Computed values

Si at the Σ3 (111)[1-10] symmetric tilt grain boundary (coherent twin) in fcc Ir, substituting for Ir, 3.12 solute atoms per nm² by DFT-r2SCAN => minimum Si–Ir separation 2.66 Å, QTAIM (Bader) atomic charge of the Si solute 1.00 e, segregation-induced normal expansion of the grain boundary, relative to the undecorated boundary -0.03 Å